Simulation summary

Crystal, Space group, System, Theory, Remark, Result
LaAg₄In, "Cmmm, no. 65", -, HSE03, -, density of states within about 0.2 eV of the Fermi energy 0.413 states/eV per atom
MgZn₂Se₃, "P6₃mc, no. 186", -, rSCAN, -, hole effective mass (harmonic mean over directions) 0.388 mₑ
Ba₃In₄O₉, "R3̄, no. 148", on the lattice of Ba3Sc4O9, r²SCAN, without LO-TO splitting, maximum zone-center phonon frequency (no LO-TO splitting) 770 cm⁻¹
ScPt₂Pd, "P4/mmm, no. 123", -, r2SCAN+SOC, -, cell volume per atom 15.7 Å3/atom
PtGe₂, "Fm3̄m, no. 225", -, r²SCAN, -, E_f -0.27 eV/atom
PtGaSi, "P4/nmm, no. 129", -, r²SCAN, -, room-temperature resistivity 18.2 micro-ohm cm
Sr₂Mg₄Bi₃Sb, "Amm2, no. 38", -, PET-OMAD-S (machine-learned potential), -, E_f -0.59 eV/atom
Ru₂IrAg, "Pmmm, no. 47", -, r²SCAN, -, cell volume per atom 14.6 Å3/atom
RuPdP, "F4̄3m, no. 216", -, SOGGA, -, elastic stiffness c44 63.30 GPa; Hill-averaged Poisson ratio 0.325; polycrystalline longitudinal elastic wave velocity vl 6.301 km s⁻¹; vt (polycrystal) 3.207 km s⁻¹; elastic Debye temperature θD 444.5 K
InAlPSb, Pmm2, at 1.5 GPa, GGA-PBEsol, -, calculated minimum direct energy gap 0.337 eV
Sn₆S₃TeSe₂, "Cm, no. 8", -, PET-MAD-S 1.6 (machine-learned potential), -, shear modulus (VRH average) 15.51 GPa; isotropic Young's modulus in the Voigt–Reuss–Hill (VRH) scheme 39.35 GPa; maximum phonon frequency at Γ (simulation cell) 185.9 cm⁻¹; ΔE_mix vs. Cm Sn₂STe and Cm Sn₂SSe 4.749 meV per atom; Hill-averaged Poisson ratio 0.269; polycrystalline longitudinal elastic wave velocity vl 2.998 km s⁻¹
MgCdSSe, "Pmm2, no. 25", -, r²SCAN, -, E_f -1.16 eV/atom